Simulation summary

Sc(TeO3)F [Pnna]
functional: r2SCAN meta-GGA
density: 4.48 g/cm³
energy above competing phases: -18 meV/atom
cohesive energy: 5.21 eV/atom

Sc2Ti2O7 (scandium titanium oxide) [Fd-3m]
functional: r2SCAN meta-GGA
density: 4.21 g/cm³
energy above competing phases: 88 meV/atom
cohesive energy: 6.86 eV/atom

Ag6HgBr8 [Fm-3m]
functional: r2SCAN meta-GGA
density: 6.39 g/cm³
energy above competing phases: 5 meV/atom
cohesive energy: 2.36 eV/atom

K2Mn3Br8 (potassium manganese bromide) [R-3m]
functional: r2SCAN+U+rVV10
density: 3.62 g/cm³
energy above competing phases: 35 meV/atom